First-principles data

According to PBEsol, lead zirconium titanium oxide (Pb2ZrTiO6) [Pmm2, #25] (remark: doubtful) has a mean electron mass of 1.01 electron masses.